Calculated properties

a-In-Zn-O (cation ratio In:Zn = 5:1), In atom (bonded to 5 O; 3.82 Å from the defect) at an O vacancy (charge +2; the missing O was bonded to 1 In and 2 Zn; nearest metals Zn at 2.0 Å, Zn at 2.1 Å, In at 2.3 Å, Zn at 3.2 Å and In at 3.6 Å) by DFT-r2SCAN (remark: not checked against measurements; a learned potential made the glass; without the cell's charged background, about 0.2 eV higher per unit of positive charge; with the core hole its sign may differ) → initial-state In 1s binding energy relative to the average for indium in the defect-free film 0.08 eV, initial-state chemical shift of the In 1s XPS binding energy from the same atom's defect-free value 0.08 eV
a-In-Ga-O (cation ratio In:Ga = 2:1), In atom (bonded to 6 O; 2.51 Å from the defect) at interstitial H (charge -1; as a hydroxyl; nearest metals Ga at 2.3 Å, In at 2.4 Å, In at 2.5 Å, In at 2.7 Å and In at 2.8 Å) by DFT-r2SCAN (remark: not checked against measurements; a learned potential made the glass; it may ionize in a larger cell; metals trap two of the electrons, and in HSE06 such forms are almost never as stable as charge +1; without the cell's charged background, about 0.2 eV higher per unit of positive charge; with the core hole its sign may differ) → initial-state In 1s binding energy relative to the average for indium in the defect-free film 0.54 eV, initial-state chemical shift of the In 1s XPS binding energy from the same atom's defect-free value 0.26 eV
amorphous In-Zn oxide (In:Zn = 2:1), In atom (bonded to 5 O and 1 H; to 5 O without the defect; 2.03 Å from the defect) at interstitial H (charge -1; as H on metal; nearest metals In at 1.9 Å, In at 2.0 Å, Zn at 2.5 Å, Zn at 2.8 Å and In at 3.0 Å) by DFT-r2SCAN (remark: not checked against measurements; a learned potential made the glass; usually not the lowest form at this charge; without the cell's charged background, about 0.2 eV higher per unit of positive charge; with the core hole its sign may differ) → initial-state In 1s binding energy relative to the average for indium in the defect-free film -0.29 eV, initial-state chemical shift of the In 1s XPS binding energy from the same atom's defect-free value 0.01 eV
amorphous form of In2O3, In atom (bonded to 5 O; 3.61 Å from the defect) at an O vacancy (charge 0; the missing O was bonded to 4 In; nearest metals In at 1.9 Å, In at 2.0 Å, In at 2.4 Å, In at 2.5 Å and In at 3.6 Å) by DFT-r2SCAN (remark: not checked against measurements; a learned potential made the glass; it may ionize in a larger cell; with the core hole its sign may differ) → initial-state In 1s binding energy relative to the average for indium in the defect-free film -0.05 eV, initial-state chemical shift of the In 1s XPS binding energy from the same atom's defect-free value 0.01 eV
amorphous In-Ga oxide (In:Ga = 1:1), In atom (bonded to 5 O; 3.70 Å from the defect) at an O vacancy holding one H (charge +1; as H on metal; the missing O was bonded to 1 In and 2 Ga; nearest metals Ga at 1.9 Å, In at 2.2 Å, Ga at 2.4 Å, Ga at 2.9 Å and Ga at 3.5 Å) by DFT-r2SCAN (remark: not checked against measurements; a learned potential made the glass; without the cell's charged background, about 0.2 eV higher per unit of positive charge; with the core hole its sign may differ) → initial-state In 1s binding energy relative to the average for indium in the defect-free film 0.58 eV, initial-state chemical shift of the In 1s XPS binding energy from the same atom's defect-free value 0.07 eV